Calculated properties

[HSE06@PBE] ordered MoS₁.₂₅Se₀.₇₅ (No. 6), -1.6% equibiaxial strain in (001): calculated E_g = 1.25 eV
[DFT-LDA] InGaAsSb (No. 156), +1.6% equibiaxial strain in (101̄0): D(E) averaged from about 0.2 eV below to about 0.2 eV above E_F = 0.118 states/eV per atom, total energy per atom referenced to zero strain = 4.209 meV per atom, ⟨σ_∥⟩ (tension positive) = 1.607 GPa
[HSE06 hybrid DFT] InAlAsSb (No. 25): calculated E_g = 0.66 eV
[GGA-PBEsol] YLuH6O6 (P-6): V/N = 8.2 Å3/atom
[GW (G₀W₀@LDA)] ordered Hf₀.₅Ti₀.₅O₂ (No. 115): calculated minimum direct band gap = 4.043 eV
[GW (G₀W₀@PBE)] InAl₂Sb₃ (No. 156), +1% uniaxial strain parallel to [11̄00]: calculated E_g = 0.89 eV
[SCAN] MgAl2TiO6 (P4/mmm) (remark: doubtful): effective mass of electrons = 1.00 m_e
[HSEsol] rutile (TiO₂), -1.5% equibiaxial strain in (001): calculated minimum direct band gap = 3.378 eV; vs experimental value: unstrained TiO2 (rutile, P42/mnm): smallest direct gap 3.2 eV